DFT results

According to r2SCAN, CaCuSi3 (I4mm) (at the lattice parameters of CaPtSi3) has a ρ × λ parallel to the c axis of 54.84 10⁻¹⁶ Ω m².